Computed values

crystal  symmetry  system  functional  remark  specific surface energy [J m-2]
K<sub>2</sub>HgTe<sub>2</sub>  #12  (010) face, 10.6 Å thick film  HISS  doubtful: it includes the strain energy of another functional's geometry  0.12
Ga<sub>2</sub>SSe<sub>2</sub>  #8  (010) face, 11.3 Å thick film  PBEsol  -  0.34